First-principles data

formula & symmetry & functional & result \\
\hline
Fr$_5$BiH$_2$ & Ibam, #72 & r²SCAN+rVV10 & crystal density 6.26 g/cm³; ΔE vs. competing phases 16 meV/atom \\
FrK$_2$As & Fm-3m, #225 & AFQMC on the volume (with the RPA's size correction) & V$_{AFQMC}$ 35.81 Å³/atom; relative AFQMC correction to the equilibrium volume -2.5 %; bulk modulus from auxiliary-field quantum Monte Carlo 18 GPa \\